Computed values

r2SCAN gives monoclinic As₄K₂S₇ (space group C2/c) an electron effective mass m* of 1.73 mₑ.
PBE gives Ba2SrTi3O9 (space group Amm2) an electron effective mass m* of 0.64 mₑ.
GLLB-SC predicts that H2O (space group P42nm) (+1.2% uniaxial strain along [001]) has an electron effective mass m* of 0.51 mₑ.
revTPSS gives a 2D slab of ordered GeS₀.₅Se₀.₅ (biaxial in-plane strain ε = -1.2%) (remark: doubtful) an electron effective mass m* of 0.26 mₑ.
LDA gives rhombohedral sodium lanthanum oxide (space group R-3m) an electron effective mass m* of 0.46 mₑ.
PBE+D3(BJ) gives trigonal ordered In₀.₇₅Ga₀.₂₅Te₀.₅Se₀.₅ (space group P3m1) (remark: doubtful: the gap is so narrow that the bands may be inverted) an electron effective mass m* of 0.05 mₑ.
PBEsol gives tetragonal zirconium germanate (space group P-4m2) an electron effective mass m* of 0.25 mₑ.
LDA predicts that monoclinic ordered Hf₀.₂₅Zr₀.₂₅Ti₀.₅O₂ (space group P2) has an electron effective mass m* of 0.72 mₑ.
r2SCAN gives tetragonal ordered SrTi₀.₅Zr₀.₅O₃ (space group P4/mmm) (cell parameters taken from Ca₂TiZrO₆) an electron effective mass m* of 0.62 mₑ.
SCAN predicts that Nowotny–Juza lithium zinc phosphide (+2.25% strain along the [110] axis, no transverse cell relaxation) has an electron effective mass m* of 0.33 mₑ.
PBEsol+D3(BJ) gives monoclinic Mg₄O₆SnZn (space group P2/m) (P = 6 GPa) an electron effective mass m* of 0.53 mₑ.
PBE predicts that zinc-blende aluminum phosphide ((111) plane strained biaxially by -0.8%) has an electron effective mass m* of 0.33 mₑ.
r2SCAN predicts that karrooite (magnesium dititanate) (space group Cmcm) (remark: doubtful) has an electron effective mass m* of 1.89 mₑ.
PBEsol predicts that monoclinic InO₃Sc (space group C2/m) has an electron effective mass m* of 0.41 mₑ.
PBEsol gives CuPt-ordered In₀.₅Ga₀.₅P (space group R3m) ((0001) plane strained biaxially by -0.75%) an electron effective mass m* of 0.06 mₑ. In experiments on In0.5Ga0.5P (partially ordered, R3m), the electron mass is 0.08 m_e (film, from linear shift of interface free-electron to acceptor line in GaAs/In0.5Ga0.5P heterostructure, magneto-photoluminescence).
PBE gives hexagonal Ba₂MnS₃ (space group P-6) (remark: doubtful: the gap is so narrow that the bands may be inverted) an electron effective mass m* of 0.55 mₑ.
LDA gives monoclinic ordered Ge₀.₂₅Si₀.₇₅O₂ (space group C2) an electron effective mass m* of 0.58 mₑ.
PBE gives Zn3GeO4 (space group R3m) (remark: doubtful: the gap is so narrow that the bands may be inverted) an electron effective mass m* of 0.16 mₑ.
GLLB-SC gives monoclinic C₆Si₅Sn (space group Cm) an electron effective mass m* of 0.31 mₑ.
r2SCAN predicts that tetragonal BrClF₂Pb₂ (space group P4mm) has an electron effective mass m* of 0.46 mₑ.
PBEsol predicts that a sheet of WMoTe4 (+1.2% biaxial strain in its plane) has an electron effective mass m* of 0.40 mₑ.
LDA predicts that monoclinic cadmium hafnate (space group Cm) has an electron effective mass m* of 0.33 mₑ.
PBE gives tetragonal ordered Ge₂.₅Si₀.₅N₄ (space group I-4) an electron effective mass m* of 0.25 mₑ.
mBJ predicts that tetragonal ordered ZnS₀.₈Se₀.₂ (space group I-4m2) ((001) plane strained biaxially by +2.4%) has an electron effective mass m* of 0.25 mₑ.
PW91 predicts that trigonal ordered ScIn₀.₅Ga₀.₅O₃ (space group P-3m1) ((0001) plane strained biaxially by +1.6%) has an electron effective mass m* of 0.29 mₑ.
PBE+D3 gives monoclinic Bi₄IO₄P (space group C2/m) (remark: doubtful: the gap is so narrow that the bands may be inverted) an electron effective mass m* of 0.13 mₑ.
LDA gives trigonal ordered W₀.₅Mo₀.₅S₁.₇₅Se₀.₂₅ (space group P3m1) ((0001) plane strained biaxially by -1%) an electron effective mass m* of 0.56 mₑ.
revTPSS predicts that RbPbI2Br (space group Pmmm) (at 6 GPa) has an electron effective mass m* of 0.27 mₑ.
PBEsol predicts that orthorhombic AlNbO₆Pb₂ (space group Amm2) (remark: doubtful) has an electron effective mass m* of 0.83 mₑ.
PBE+rVV10L predicts that KNaMgF4 (space group I4mm) (-2.4% biaxial strain in the (001) plane) has an electron effective mass m* of 0.57 mₑ.
r2SCAN gives Hf3Ge3N8 (space group C2) an electron effective mass m* of 0.70 mₑ.
PBEsol predicts that trigonal ordered Mg₀.₃₇₅Zn₀.₆₂₅O (space group P3m1) has an electron effective mass m* of 0.23 mₑ.